1. Au$_7$PPd$_2$ (P-6m2): r²SCAN density 15.96 g/cm³, energy above competing phases 59 meV/atom, cohesive energy 3.65 eV/atom, states at Fermi level 0.32 per eV per atom
2. alpha-Ni$_2$P$_2$Th: r²SCAN formation energy -1.12 eV/atom
3. TlSbB2O6 (Cc): r²SCAN density 5.77 g/cm³, cohesive energy 5.38 eV/atom
4. Ac$_2$H$_4$N$_2$Th (I-4m2): r2SCANh formation energy -1.11 eV/atom
5. AgBI$_4$ (Cc): HSE06 calculated least direct gap 3.50 eV
6. CaNi(SeO3)2 (P21/c): r2SCAN+U formation energy -1.57 eV/atom
7. Ag$_5$O$_6$Pb$_2$ (P3): r²SCAN magnetic moment 0.08 μB/atom
8. HgPdSn (F-43m): r²SCAN density 10.63 g/cm³, cohesive energy 2.82 eV/atom, states at Fermi level 0.443 per eV per atom
9. K2MgCdBr6 (P21/m): G0W0 with the Bethe-Salpeter equation (from r2SCAN) (remark: estimated for the indirect exciton, with the direct one at 4.94 eV) calculated optical gap by G0W0 and the Bethe-Salpeter equation 4.70 eV
10. KOH·2H$_2$O (Pmm2): r2SCAN+rVV10 density 2.01 g/cm³, energy above competing phases 38 meV/atom, cohesive energy 3.57 eV/atom
11. InPt$_2$Zr$_2$ (P4$_2$/mnm): r²SCAN density 11.76 g/cm³, cohesive energy 6.09 eV/atom, states at Fermi level 0.53 per eV per atom
12. K$_2$O$_2$Zn (Ibam): r²SCAN bulk modulus 52 GPa